{"formula": "Na3Zr4Se7", "sg": "C2/m", "xc": "DFT-r2SCAN", "ratio of the second-largest to the largest principal plasma energy": 0.46, "flat-surface solar absorptance [%]": 60, "visible light transmission (VLT) at 200 nm film thickness [%]": 0.00, "negative of the ratio of the real to the imaginary part of the permittivity at 555 nm": 0.00, "R at 555 nm [%]": 33, "reflectance difference between polarizations at 555 nm [points]": 7}
{"formula": "Y5Ge6", "sg": "Cmmm", "xc": "DFT-r2SCAN", "ratio of the second-largest to the largest principal plasma energy": 0.53, "flat-surface solar absorptance [%]": 48, "visible light transmission (VLT) at 200 nm film thickness [%]": 0.00, "negative of the ratio of the real to the imaginary part of the permittivity at 555 nm": 0.00, "R at 555 nm [%]": 45, "reflectance difference between polarizations at 555 nm [points]": 5}
{"formula": "Re2MoTi", "sg": "Fm-3m", "xc": "DFT-r2SCAN", "ratio of the second-largest to the largest principal plasma energy": 1, "flat-surface solar absorptance [%]": 36, "visible light transmission (VLT) at 10 nm film thickness [%]": 16, "negative of the ratio of the real to the imaginary part of the permittivity at 633 nm": 0.04, "R at 633 nm [%]": 59, "reflectance difference between polarizations at 633 nm [points]": 0}
{"formula": "CdAg2GeO4", "sg": "I-4", "xc": "DFT-r2SCAN", "remark": "only rough, in a semimetal", "ratio of the second-largest to the largest principal plasma energy": 1}
{"formula": "NiCo3Si8", "sg": "Pm-3m", "xc": "DFT-r2SCAN", "ratio of the second-largest to the largest principal plasma energy": 1, "flat-surface solar absorptance [%]": 45, "visible light transmission (VLT) at 10 nm film thickness [%]": 52, "negative of the ratio of the real to the imaginary part of the permittivity at 633 nm": 0.00, "R at 633 nm [%]": 23, "reflectance difference between polarizations at 633 nm [points]": 0}
{"formula": "SnLaF", "sg": "P4/nmm", "xc": "DFT-r2SCAN", "ratio of the second-largest to the largest principal plasma energy": 1, "flat-surface solar absorptance [%]": 49, "visible light transmission (VLT) at 10 nm film thickness [%]": 46, "negative of the ratio of the real to the imaginary part of the permittivity at 633 nm": 0.00, "R at 633 nm [%]": 42, "reflectance difference between polarizations at 633 nm [points]": 8}
{"formula": "LiTiO2", "sg": "Pmmn", "xc": "DFT-r2SCAN", "ratio of the second-largest to the largest principal plasma energy": 0.39, "flat-surface solar absorptance [%]": 57, "visible light transmission (VLT) at 10 nm film thickness [%]": 85, "negative of the ratio of the real to the imaginary part of the permittivity at 633 nm": 0.60, "R at 633 nm [%]": 61, "mean imaginary relative permittivity ε″ due to interband transitions in the 800–2500 nm range": 15.5}
{"formula": "PtTe6", "sg": "R-3", "xc": "r2SCAN+rVV10", "ratio of the second-largest to the largest principal plasma energy": 0.97, "flat-surface solar absorptance [%]": 20, "visible light transmission (VLT) at 10 nm film thickness [%]": 19, "negative of the ratio of the real to the imaginary part of the permittivity at 532 nm": 1.64, "R at 532 nm [%]": 81, "reflectance difference between polarizations at 532 nm [points]": 1}
{"formula": "GaCu3", "sg": "Pm-3m", "xc": "DFT-r2SCAN", "ratio of the second-largest to the largest principal plasma energy": 1, "flat-surface solar absorptance [%]": 21, "visible light transmission (VLT) at 10 nm film thickness [%]": 29, "negative of the ratio of the real to the imaginary part of the permittivity at 633 nm": 0.74, "R at 633 nm [%]": 65, "reflectance difference between polarizations at 633 nm [points]": 0}